{"compound": "AgIn2S3Br", "space_group": "Imm2", "system": "temperature: 300", "method": "r2SCAN", "4-phonon to total scattering rate ratio for heat-carrying modes (phonon BTE, r2SCAN, 300 K) [%]": 15, "MFP below which phonons contribute 50% of κ_lat at 300 K (r²SCAN, BTE) [nm]": 32.5}
{"compound": "Ga₂BaSe₄", "space_group": "Cccm", "method": "r2SCAN", "density ρ [g cm⁻³]": 4.78, "E_compound − E_competing phases [meV/atom]": -37, "cohesive energy [eV atom⁻¹]": 3.83, "measured": "density 4.78 g/cm³ (SrAl2Se4 type, directly measured density)"}